## V3Ta2WC6 in P4mm
vdW-DF2 results
calculated bandgap energy: 0.00 eV